WC (P-6m2), free-standing 1.28 nm thick (0001) film, 9 atomic layers, both faces W-terminated, with 6.8 F atoms/nm² adsorbed in an ordered layer on the top face by PBEsol on rescaled r2SCAN geometries (remark: not checked against measurements) -> adsorption energy per F atom (against ½ F2, negative if bound, without zero-point energy) -3.86 eV